DFT results

crystal & space group & system & theory & remark & result \\
\hline
zirconium niobium nitride Zr₂NbN₃ & P-3m1 & (10-10) slab, 5.6 Å thin film & PBEsol & - & density of states within about 0.2 eV of the Fermi level 0.636 states/eV per atom \\
lithium tantalum niobium oxide Li₂TaNbO₆ & R3 & - & LDA & doubtful: it includes the strain energy of another functional's geometry & energy of mixing from LiNbO3 and LiTaO3 in the R3c structure 2.043 meV/atom \\